Simulation summary

GaCuNi2 (P-3m1), (0001)-oriented surface, slab: large | r2SCAN | adsorption energy of H by r2SCAN: -0.58 eV